Calculated properties

Crystal & Symmetry & Theory & Remark & Formation enthalpy [eV per atom] \\
\hline
Al$_2$B$_3$As$_5$ & R3m, rhombohedral & PBE & doubtful: it includes the strain energy of another functional's geometry & 0.0 \\
InGaZnO4 & Imma & PBE & - & -1.6 \\
monoclinic CdCuSeSO8 & Cm & MACE-MPA-0 (machine-learned potential) & - & -1.1 \\
Ni$_6$AuCu$_2$Sn$_3$ & P-3m1, trigonal & PBE & doubtful: it includes the strain energy of another functional's geometry & -0.1 \\